Calculated properties

We ran r2SCAN+D3(BJ) on AuAlO2 (gold aluminum oxide) (I4mm) (at 8 GPa) and found that its electronic DOS in a window of about ±0.2 eV centered on the Fermi energy is 0.351 states/eV per atom and its average vF is 3.386 10⁵ m/s.

When RuNbO4 (ruthenium niobium oxide) (Cmmm) is calculated with PW91, the electronic DOS in a window of about ±0.2 eV centered on the Fermi energy is 0.676 states/eV per atom, the spin polarization around the Fermi energy is -18.09 % and the maximum local spin moment is 0.204 Bohr magnetons.